Computed values

C8H4As2 (space group P21/c), at 2 GPa by DSH -> calculated band-gap energy 2.2 eV